Simulation summary

Task: estimate the r2SCAN molecular dynamics result for the recoil ejection of Cl from the surface of HCl/Si(100) at a coverage of 3.4 HCl per nm² (starting from the clean p(2×2) buckled-dimer surface) (single trajectory, topmost Cl bonded to 1 surface Si atom and given 5.032 eV of kinetic energy along the outward normal, 1.18 nm² supercell, T = 0 K).
Answer: instantaneous Ek of Cl in the surface-normal direction at 10.18 fs 4.08 eV, instantaneous Ek of Cl in the surface-normal direction at 22.54 fs 2.74 eV, instantaneous Ek of Cl in the surface-normal direction at 37.94 fs 1.65 eV, instantaneous Ek of Cl in the surface-normal direction at 55.54 fs 0.97 eV, instantaneous Ek of Cl in the surface-normal direction at 79.74 fs 0.61 eV and instantaneous Ek of Cl in the surface-normal direction at 108.34 fs 0.47 eV

Task: estimate the r2SCAN molecular dynamics result for the recoil ejection of Cl from the surface of initially bare Cu(110), then modified (added Cl: 2.8 per nm²) (kick along the outward normal to the Cl atom, which has 2 Cl-Cu bonds to the surface and is outermost, 0.72 nm² cell at 0 K, one trajectory after a recoil of 4.061 eV).
Answer: instantaneous Ek of Cl in the surface-normal direction at 13 fs 3.22 eV, instantaneous Ek of Cl in the surface-normal direction at 24.46 fs 2.32 eV, instantaneous Ek of Cl in the surface-normal direction at 41.22 fs 1.45 eV, instantaneous Ek of Cl in the surface-normal direction at 62.52 fs 0.90 eV, instantaneous Ek of Cl in the surface-normal direction at 84.13 fs 0.63 eV and instantaneous Ek of Cl in the surface-normal direction at 115.39 fs 0.44 eV

Q: What does r2SCAN molecular dynamics give for the recoil ejection of Cl from the surface of Cl-modified W(110) (4.7 Cl nm⁻² added to the bare surface) (one trajectory with 4.457 eV imparted along the outward normal to the topmost atom, Cl, held to the surface by 3 Cl-W bonds, 0.85 nm² surface cell at 0 K)?
A: The instantaneous Ek of Cl in the surface-normal direction at 10.52 fs is 3.83 eV, the instantaneous Ek of Cl in the surface-normal direction at 23.13 fs is 2.79 eV, the instantaneous Ek of Cl in the surface-normal direction at 38.07 fs is 1.94 eV, the instantaneous Ek of Cl in the surface-normal direction at 52.86 fs is 1.40 eV, the instantaneous Ek of Cl in the surface-normal direction at 73.99 fs is 0.98 eV and the instantaneous Ek of Cl in the surface-normal direction at 98.76 fs is 0.75 eV.